{"formula": "baddeleyite (ZrO2)", "case": "Cl incorporated on the O sublattice adjacent to Sr incorporated on the Zr sublattice (Cl_O–Sr_Zr), charge -2, spin 1/2, on the O site with 3 Zr at a mean 2.09 Å, about C1 symmetry, nucleus: Zr with 6 O at 2.03 to 2.30 Å and 1 Cl at 2.49 Å, with the most spin", "xc": "PBEsol on HSE06 geometries", "remark": "hardly checked against measurements for such a metal; much of the isotropic part may be the PAW potential's error; the isotropic part is numerically unsure by about 3 MHz; the orbital term is left out, and may be large; the isotropic part lacks core polarization", "⁹¹Zr Fermi contact term A_iso [MHz]": 31.1}